Calculated properties

Ga5N2P2As in C2, C2 order | r2SCAN | V/N 16.7 Å³/atom
SnTe in Pnma, +2.4% biaxial strain in the (100) plane, other dimensions held | r²SCAN-L | calculated direct band gap 0.838 eV; vs lab value: unstrained SnTe (NaCl type, Fm-3m): band gap 0.18 eV (at L)
Sr2Rh2Pt in Immm | PBEsol | electronic density of states near the Fermi level (within about 0.2 eV) 0.759 states/eV per atom
BeMg3S4 in I-42m | HSE06 | calculated direct band gap 4.523 eV | harmonic mean of the directional hole effective masses 0.634 m_0